Computed values

crystal	system	functional	remark	result
antimony telluride (Sb₂Te₃)	Te primary knock-on atom (PKA), tetradymite, 140-atom cell, T = 0 K, lattice relaxed with r2SCAN+rVV10, knock-on atom with 3 Sb neighbours, launched along [0.09 0.91 -1 0.08], 16° from pointing straight at a bonded neighbour, 0.8 Å miss distance from the Sb atom 2.9 Å ahead, one MD trajectory, recoil energy 17.2 eV	HSE06 on r²SCAN geometries	not checked against measurements	maximum potential energy along the trajectory relative to the perfect crystal 10.08 eV
dimerized silicon (100)-(2×1) with one Si–H bond per dimer atom	reaction Si-H* + BCl3 → Si-Cl* + BHCl2 (ligand's swap with surface hydrogen), lateral cell size 1.18 nm²	RPBE//r²SCAN+rVV10	not checked against measurements	activation energy from the adsorbed state 0.99 eV; TS energy relative to isolated reactants 1.20 eV; reverse activation energy relative to the adsorbed products 0.69 eV; overall barrier for reaction and desorption, taken as the largest uphill energy difference from any earlier to any later state 1.20 eV